Computed values

- MgCePt2P2 [P-3m1, No. 164]: N12 (remark: doubtful: it relaxed to a cell whose proportions differ from the given one's by over 8%) average volume per atom 16.8 Å3/atom
- V5Se4 [I4/m], at 4 GPa: DFT (r2SCAN) average volume per atom 15.4 Å3/atom
- Cr3Ir7 [C2/m, No. 12]: DFT (r2SCAN) average volume per atom 13.8 Å3/atom
- InAl3SbAs3 [P3m1, No. 156], -1% isotropic strain within the (0001) plane: DFT-PBEsol average volume per atom 25.3 Å3/atom
- Pb2Cd2SSe3 [Cm, No. 8], at 4.5 GPa: DFT-PBEsol average volume per atom 23.0 Å3/atom
- PdIn [Pm-3m, No. 221]: DFT-PBEsol average volume per atom 17.1 Å3/atom
- Ti4CoCu3 [Pmm2, No. 25]: DFT-PBEsol average volume per atom 13.6 Å3/atom
- WPdNi2Ge2 [P4mm, No. 99]: HISS average volume per atom 13.3 Å3/atom